Calculated properties

* Cu in Fm-3m, cleavage through a sheet of Ta on Cu sites in the (111) plane, 4.52 Ta per nm² or 1 per 4 primitive cells of the plane, neutral cell, cut between atomic planes 2.06 Å apart: r²SCAN (remark: this method missed its lab check) change in the relaxed work of separation per Ta atom (its segregation energy from the crystal to the new surface, negative if it embrittles) 0.07 eV, relative change in the relaxed work of separation (from the pure crystal's) 1.7 %